We ran B2GP-PLYP-D3(BJ)//ωB97X-D3(BJ) on gaseous InCl(NMe2)2 (name: chlorobis(dimethylamido)indium) (remark: not checked against measurements) and found that its vertical ionization energy is 7.94 eV, its adiabatic ionization energy is 7.54 eV, its adiabatic electron affinity is 1.23 eV and its anion vertical detachment energy is 2.22 eV.

We ran DFT-HSE06 on P on Ge's site next to interstitial H in diamond-cubic Ge in Fd-3m (at the measured lattice, charge 0, C3v symmetry) (remark: the structure may be metastable in r2SCAN) and found that its bond length H-Ge (at the defect, 64-site cell, one k-point) is 1.605 Å and its mean distance from P to 3 Ge neighbours (for the defect's P, 64-site cell, one k-point) is 2.377 Å.

When CH3CH(CH3)NCH adsorbed on Al/Ni-terminated NiAl(110) is calculated with r2SCAN+rVV10//rev-vdW-DF2 (remark: the same calculation in rev-vdW-DF2 missed its lab check), the formation energy (against CH4(g), NH3(g) and H2(g)) is 3.39 eV.

When an N atom (bonded to 2 C and Hf, and to Hf of the surface; N-C 1.48 to 1.49 Å, N-Hf 2.35 Å, N-surface Hf 2.16 Å) of intact adsorbed Hf(NMe2)4 on HfO2(-111) (monoclinic, fluorinated, F coverage 18.3 nm⁻²) (surface coverage 0.76 nm⁻²) is calculated with r2SCAN ΔSCF on r2SCAN+rVV10 geometries (remark: its lab check passed, but had no case like this; the surface is metastable, as it has a lower form; a bond of the surface opens), the core-level N 1s binding energy (from the vacuum level of the adsorbate-free surface, calibrated to one measured line) is 405.44 eV.